Calculated properties

Compound; Space group; System; Method; Remark; Result
ordered InTe0.5Se0.5(11-20) surface; No. 166; 4.2 Å thick; LDA; -; electron work function 5.0 eV
Ag3InZn3(0001) surface; No. 176; 4.6 Å thick; HSE06; -; electron work function 4.2 eV
Cu2STe; I-42d; (110) surface, 3.9 Å film; r2SCAN; -; surface energy per unit area 0.4 J/m^2
TiS (titanium monosulfide); No. 194; point defect Se_{S}, doped with 12.5% selenium; r2SCAN+SOC; -; mean density of states in a window of roughly ±0.4 eV centred on EF 0.629 states/eV per atom
Ba3IrO6(010) surface; No. 12; 12.0 Å thick; HISS; not the ground state; valence band maximum below the vacuum level 5.6 eV
Rh3Ga; Pm-3m; (111) surface, 6.6 Å film; r2SCAN+SOC; -; mean density of states in a window of roughly ±0.2 eV centred on EF 1.108 states/eV per atom
Mg3Cd3Zn2S8; P-4; neutral Zn interstitial, 32-atom cell; r2SCAN; -; largest displacement magnitude among host-lattice atoms 0.226 Å
oP10-chromium tetraboride(001) surface; -; 7.1 Å thick; PBEsol; -; electron work function 4.8 eV